Computed values

Task: estimate the DD-PBE0 on HSE06 geometries result for Al on Hf's site next to F on O's site in monoclinic HfO2 (space group P21/c) (charge +1, spin 1/2, on the O site with 3 Hf at a mean 2.08 Å, about C1 symmetry, nucleus: Hf with 6 O at 2.02 to 2.23 Å and 1 F at 2.21 Å, 2.19 Å from the atom with the most spin) (remark: a lower, rearranged state exists; the isotropic part lacks core polarization).
Answer: isotropic ¹⁷⁷Hf hyperfine coupling a -12.9 MHz and axial ¹⁷⁷Hf hyperfine coupling b (A∥ = a + 2b) 0.90 MHz

Q: What does ωB97M-V//ωB97X-D3(BJ) give for the vapor-phase oxidative addition (OA) step MoBr<sub>4</sub> + NH<sub>3</sub> → MoH(NH<sub>2</sub>)Br<sub>4</sub> (remark: this method missed its lab check on transition metals' reaction enthalpies)?
A: The reaction enthalpy at 298 K is 119.1 kJ/mol, the Gibbs energy of reaction at 100 °C and 1 bar is 175.8 kJ/mol, the Gibbs energy of reaction at 200 °C and 1 bar is 190.4 kJ/mol, the Gibbs energy of reaction at 300 °C and 1 bar is 204.6 kJ/mol and the Gibbs energy of reaction at 400 °C and 1 bar is 218.5 kJ/mol.

Task: estimate the HSE06 at r²SCAN's lattice result for the C<sub>O</sub>–C<sub>Al</sub> complex in alpha-aluminium oxide (space group R-3c) (charge +3, C1 symmetry, local vibrational mode: the 2nd highest of 4, mainly a stretch of O-C) (remark: its lab check passed, but had no case like this; the structure may be metastable in r2SCAN).
Answer: harmonic wavenumber 1139 cm-1

Task: estimate the scalar-relativistic ωB97M-V result for an isolated Se⁰–Nb⁰ atom pair (spin treatment: unrestricted, state: lowest found) (remark: unlike r2SCAN's).
Answer: net number of unpaired spins (1.2 Å apart) 1

Q: What does DFT (r2SCAN) give for the H<sub>i</sub>–Sn<sub>Ga</sub> complex in wurtzite gallium mononitride (space group P6<sub>3</sub>mc) (charge 0, atom: Sn with 1 H at 1.82 Å and 4 N at 2.08 to 2.11 Å, part of the defect)?
A: The Bader charge of Sn (ground state) is 2.01 e.

Q: What does DD-PBE0 give for interstitial O<sub>2</sub> in amorphous In-Zn-O (In:Zn = 1:3) (void-adjacent site average, E<sub>F</sub> = E<sub>CBM</sub>, vs. O<sub>2</sub>(g)) (remark: a learned potential made the glass; not checked against measurements, and a related check on crystals missed; without dispersion)?
A: The formation energy (charge 0) is 1.68 eV, the formation energy (charge -1) is 0.57 eV and the formation energy (charge -2) is -0.04 eV.

Q: What does HSE06 ΔSCF on r²SCAN geometries give for the V<sub>C</sub>–B<sub>Si</sub> complex in 4H-carborundum (space group P6<sub>3</sub>mc) (4H polytype, charge +1, on the C site with 4 Si at 1.88 to 1.90 Å and the Si site with 4 C at 1.89 to 1.90 Å, atom: B with 3 C at 1.64 Å, part of the defect) (remark: such values missed their lab check, which had only other elements)?
A: The core-level B 1s binding-energy shift (relative to B on Si's site at charge -1) is 1.36 eV.

Q: What does rev-vdW-DF2 give for adsorbed CHCC on Ru(10-15)?
A: The shortest bond from adsorbate C to surface Ru is 1.98 Å, the longest C-C bond length within the adsorbate is 1.35 Å and the C-H bond length within the adsorbate is 1.09 Å.